Co3OF5 in Pmn21 by r2SCAN+U → formation energy per atom -2.09 eV/atom